Simulation summary

compound & symmetry & case & functional & result \\
\hline
orthorhombic Ga$_2$AlAs$_2$Sb & Imm2 & +2.25% axial strain in the [100] direction & PET-MAD-S 1.6 (machine-learned potential) & ΔE vs. the undeformed cell 3.765 meV/atom; σ (uniaxial, tension positive) 2.135 GPa \\
Ruddlesden–Popper Na$_2$La$_2$Ti$_3$O$_{10}$ & - & (001)-plane biaxial strain: +3% & PBEsol & ΔE vs. the undeformed cell 16.85 meV/atom; average in-plane stress (σ$_{xx}$ + σ$_{yy}$)/2 (tensile > 0) 7.308 GPa \\